DFT results

gas-phase dissociation AlMe(NMe2)⁺ → Al(NMe2) + CH3⁺
functional: ωB97M-V//ωB97X-D3(BJ)
remark: not checked against measurements
fragmentation energy at 0 K: 5.16 eV

gas-phase dissociation In(acac)3⁺ → In(acac)2 + acac⁺ (rearranged), acac: acetylacetonato
functional: ωB97M-V//ωB97X-D3(BJ)
remark: not checked against measurements
fragmentation energy at 0 K: 4.59 eV

gas-phase dissociation GeCl3(OMe)⁻ → GeCl2(OMe)⁻ + Cl
functional: ωB97M-V//ωB97X-D3(BJ)
remark: not checked against measurements
fragmentation energy at 0 K: 1.93 eV

the gas-phase dissociation Ti(NEtMe)2⁻ → Ti(NEtMe)⁻ + NEtMe
functional: ωB97M-V//ωB97X-D3(BJ)
remark: not checked against measurements; spin-contaminated
fragmentation energy at 0 K: 3.09 eV

gas-phase dissociation Nb(NtBu)(OH)2⁺ → Nb(OH)2 + NtBu⁺ (rearranged)
functional: ωB97M-V//ωB97X-D3(BJ)
remark: not checked against measurements
fragmentation energy at 0 K: 4.30 eV

gas-phase dissociation Sr(allyl)⁺ → Sr⁺ + allyl
functional: ωB97M-V//ωB97X-D3(BJ)
remark: not checked against measurements
fragmentation energy at 0 K: 2.34 eV

the gas-phase dissociation GaMe(NMe2)2⁻ → Ga(NMe2)2 + CH3⁻
functional: ωB97M-V//ωB97X-D3(BJ)
remark: not checked against measurements; the ion is at best metastable
fragmentation energy at 0 K: 3.14 eV

unimolecular decomposition of the free CFCl cation to F + CCl⁺
functional: ωB97M-V//ωB97X-D3(BJ)
remark: not checked against measurements
fragmentation energy at 0 K: 3.69 eV